Computed values

At the r²SCAN level, iridarsenite (IrAs2) (space group P21/c) shows a vibrational frequency with the highest IR intensity of 219 1/cm, an intensity of the strongest IR band of 332 km/mol, a sum of IR intensities of 922 km/mol and a highest infrared-active longitudinal optical mode frequency of 304 1/cm. According to r²SCAN+rVV10, InGeS3 (space group P-31m, No. 162) (temp. 300 K) has a phonon thermal conductivity along the a axis of 7.1 W/(m K), a lattice thermal conductivity along [010] of 7.1 W/(m K) and a κL,c of 1.9 W/(m K).